Simulation summary

Calculations on AgZn3GaS5 (P1) with hybrid DFT (HSE06) yield a computed min. direct gap of 2.86 eV and a computed fundamental gap including spin–orbit effects of 2.85 eV.

With hybrid DFT (HSE06), we obtain for orthorhombic Be2S3Zn (Fdd2) a net spin moment of 0.00 μ_B/atom.

With DFT (r2SCAN), we obtain for Cr4ZnGaC2 (P-6m2) a bulk modulus B of 135 GPa.

Calculations on orthorhombic C2HfN4 (Pbcn) with r2SCAN+rVV10 yield a theoretical density of 4.10 g cm⁻³, a decomposition energy (negative if stable) of 46 meV per atom and a cohesion energy of 6.54 eV per atom.

Calculations on Mg4NiRh (P6222) with r2SCAN+rVV10 yield a heat of formation of -0.23 eV per atom.

Calculations on B1 TeY with DFT (r2SCAN) yield a theoretical density of 6.14 g cm⁻³, a decomposition energy (negative if stable) of 36 meV per atom, a cohesion energy of 4.71 eV per atom and a Fermi-level density of states of 0.57 per eV per atom.

With DFT (r2SCAN), we obtain for a (310) slab of monoclinic Pt7Ti3 (C2/m) a surface energy γ of 2.04 J m⁻².

Calculations on NaGe2N3 (Cmc21) with an optimally tuned hybrid (PBE-based) yield a tuned short-range exact-exchange admixture of 23.8 % and a second central moment of the Wannier function used in the tuning procedure of 1.46 Å².

Calculations on monoclinic CN5O2Rb (Cc) with hybrid DFT (HSE06) yield a computed VBM–CBM gap of 4.27 eV.

With r2SCAN+rVV10, we obtain for Ge3AsTe6 (P21/m) a layer exfoliation energy of 28.7 meV/Å^2 and an exfoliation energy without dispersion correction of 9.44 meV/Å^2.

Calculations on orthorhombic LiMnO4V (Cmcm) with r2SCAN+U yield a theoretical density of 3.71 g cm⁻³ and a decomposition energy (negative if stable) of -5 meV per atom.

Calculations on cubic Ca7F16La (Fm-3m) with PBE0 (remark: the magnetic order is undecided) yield a maximum on-site magnetic moment of 0.19 μB, a saturation magnetisation μ_0M_s of 0.00 T and an E(lowest non-FM order) − E(FM) of -1 meV per magnetic atom.